Simulation summary

DFT-r2SCAN run on Si2V2W(100) surface in P4/mbm, thickness t = 16.1 Å finished: mean nearest-neighbour distance = 2.429 Å, film thickness measured between the outermost atomic centers = 14.80 Å, separation of the closest pair of atoms = 2.358 Å
DFT-PBEsol run on Fe3Ga2, thin (10-11)-oriented layer, thickness ≈ 8 Å, Ru substituted for the outermost Fe finished: mean nearest-neighbour distance = 2.439 Å, z_max − z_min of the atomic positions = 7.697 Å, distance from a substituted site to the nearest host atom in the film = 2.445 Å
DFT-PBEsol run on CaBe2Ge2-type Ir2Si2Tb(100) surface, thickness t = 6.1 Å finished: mean nearest-neighbour distance = 2.485 Å, film thickness measured between the outermost atomic centers = 4.290 Å, separation of the closest pair of atoms = 2.337 Å
DFT-PBEsol run on Bi2Br7Rb(100) surface in P-1, thickness t = 14.7 Å finished: mean nearest-neighbour distance = 2.803 Å, film thickness measured between the outermost atomic centers = 14.09 Å, separation of the closest pair of atoms = 2.646 Å
DFT-r2SCAN run on Hf6C3N2O in C2/m, (100) surface, 20.5 Å film finished: mean nearest-neighbour distance = 2.228 Å, film thickness measured between the outermost atomic centers = 18.43 Å, separation of the closest pair of atoms = 2.122 Å
DFT-r2SCAN run on Cu5La4Y(110) surface in P4/mmm, thickness t = 10.0 Å finished: mean nearest-neighbour distance = 2.878 Å, film thickness measured between the outermost atomic centers = 8.019 Å, separation of the closest pair of atoms = 2.757 Å
DFT-r2SCAN run on As2Ni4Sc(001) surface in P42/mnm, thickness t = 9.3 Å finished: mean nearest-neighbour distance = 2.374 Å, film thickness measured between the outermost atomic centers = 7.712 Å, separation of the closest pair of atoms = 2.266 Å
DFT-r2SCAN run on PdAuIn2 in Fm-3m, (110) surface, 11.7 Å film finished: mean nearest-neighbour distance = 2.818 Å, film thickness measured between the outermost atomic centers = 10.00 Å, separation of the closest pair of atoms = 2.735 Å
DFT-r2SCAN run on B3W2(100) surface in Imm2, thickness t = 7.6 Å finished: mean nearest-neighbour distance = 1.929 Å, film thickness measured between the outermost atomic centers = 6.144 Å, separation of the closest pair of atoms = 1.668 Å
DFT-r2SCAN run on Zr2Ru3PdSi3 in Amm2, (010) surface, 16.3 Å film finished: mean nearest-neighbour distance = 2.496 Å, film thickness measured between the outermost atomic centers = 14.93 Å, separation of the closest pair of atoms = 2.342 Å
DFT-HSE06 run on LuO2Rb(11-20) surface in P63/mmc, thickness t = 5.1 Å finished: mean nearest-neighbour distance = 2.273 Å, film thickness measured between the outermost atomic centers = 4.886 Å, separation of the closest pair of atoms = 2.110 Å
DFT-r2SCAN run on Al5Pt4Rh(110) surface in P4/m, thickness t = 14.3 Å finished: mean nearest-neighbour distance = 2.556 Å, film thickness measured between the outermost atomic centers = 13.18 Å, separation of the closest pair of atoms = 2.488 Å
DFT-r2SCAN run on Se8SiTa4(001) surface in F-43m, thickness t = 5.2 Å finished: mean nearest-neighbour distance = 2.476 Å, film thickness measured between the outermost atomic centers = 3.547 Å, separation of the closest pair of atoms = 2.338 Å
DFT-r2SCAN run on AgPd2Ti2(100) surface in P4/mbm, thickness t = 14.8 Å finished: mean nearest-neighbour distance = 2.645 Å, film thickness measured between the outermost atomic centers = 13.23 Å, separation of the closest pair of atoms = 2.548 Å
DFT-r2SCAN run on Ba4BiOSb(100) surface in I4mm, thickness t = 10.4 Å finished: mean nearest-neighbour distance = 2.966 Å, film thickness measured between the outermost atomic centers = 8.753 Å, separation of the closest pair of atoms = 2.556 Å
DFT-PBEsol run on AgCa2N(110) surface in Cmcm, thickness t = 10.4 Å finished: mean nearest-neighbour distance = 2.395 Å, film thickness measured between the outermost atomic centers = 8.905 Å, separation of the closest pair of atoms = 2.175 Å
DFT-PBEsol run on Cu2Ni7(11-20) surface in P-31m, thickness t = 6.4 Å finished: mean nearest-neighbour distance = 2.384 Å, film thickness measured between the outermost atomic centers = 5.366 Å, separation of the closest pair of atoms = 2.355 Å
DFT-r2SCAN run on MgSc2Se in R-3m, (11-20) surface, 3.6 Å film finished: mean nearest-neighbour distance = 2.764 Å, film thickness measured between the outermost atomic centers = 3.030 Å, separation of the closest pair of atoms = 2.645 Å
DFT-PBEsol run on Co2Ni4Pt(010) surface in Imm2, thickness t = 8.7 Å finished: mean nearest-neighbour distance = 2.419 Å, film thickness measured between the outermost atomic centers = 7.142 Å, separation of the closest pair of atoms = 2.350 Å
DFT-PBEsol run on Co in Fm-3m, (111) surface, 10.0 Å film finished: mean nearest-neighbour distance = 2.411 Å, film thickness measured between the outermost atomic centers = 7.923 Å, separation of the closest pair of atoms = 2.403 Å
DFT-r2SCAN run on AuScSn(10-10) surface in P63mc, thickness t = 7.8 Å finished: mean nearest-neighbour distance = 2.766 Å, film thickness measured between the outermost atomic centers = 6.760 Å, separation of the closest pair of atoms = 2.708 Å
DFT-HSE06 run on AsBa2GeN(010) surface in P21/m, thickness t = 10.4 Å finished: mean nearest-neighbour distance = 2.354 Å, film thickness measured between the outermost atomic centers = 9.042 Å, separation of the closest pair of atoms = 1.738 Å
DFT-PBEsol run on CMoS(010) surface in Cmc21, thickness t = 10.1 Å finished: mean nearest-neighbour distance = 1.877 Å, film thickness measured between the outermost atomic centers = 9.931 Å, separation of the closest pair of atoms = 1.771 Å
DFT-r2SCAN run on CaCo4In6(001) surface in I-42m, thickness t = 14.3 Å finished: mean nearest-neighbour distance = 2.593 Å, film thickness measured between the outermost atomic centers = 13.96 Å, separation of the closest pair of atoms = 2.306 Å